We ran LDA on neutral Ca on the Cd site in CaH₂CdO₂Cl₂ in P3m1 (pure-element reservoirs, 32-atom supercell) (remark: doubtful: it includes the strain energy of another functional's geometry) and found that its E_form is -4.57 eV.

When the neutral Zn vacancy (next to 6 Al and 3 Mg) in AlZnMg in P31m (pure-element reservoirs, 27-atom supercell) is calculated with PET-OMAD-S (machine-learned potential), the E_form is 0.83 eV.